Simulation summary

1. fluorite-type CoSi2 (Fm-3m): DFT-r2SCAN (remark: metallic, and in good metals electrons carry most of the heat) electronic thermal conductivity by Wiedemann Franz at 300 K 81 W/(m K), bulk over shear modulus 2.49, longitudinal sound speed 7.73 km/s, transverse sound speed 3.95 km/s, mean sound speed 4.43 km/s, Debye temperature 568 K, minimum lattice thermal conductivity 1.6 W/(m K); vs measured: Debye temperature 520 K (calorimetric, low-temperature specific heat)